Computed values

linear response in r2SCAN predicts that fluorite-type rhodium dihydride has an electron-phonon coupling strength of 0.37. linear response in PBEsol predicts that ZnRh2B2 (I4/mmm, tetragonal) has an electron-phonon coupling strength of 0.17.